Calculated properties

MACE-MPA-0 (machine-learned potential) predicts that AgPd<sub>7</sub>Al [Imm2, no. 44] has a formation energy per atom of -0.3 eV/atom.